First-principles data

According to r²SCAN, Hf₃TaMo₄C₈ in P6₃/mmc has a total magnetic moment per atom of 0.00 μB per atom.
At the r2SCAN+D4 level, BiVO₄ in P2₁/m shows a total magnetic moment per atom of 0.00 μB per atom.
According to r2SCAN+rVV10, NdOBr in P4/nmm has a ρ of 6.52 g/cc and a signed distance to the hull of all other phases (positive above) of -156 meV/atom.
According to G0W0 from r2SCAN, InClF2 in Imma has a computed G₀W₀ gap of 4.74 eV.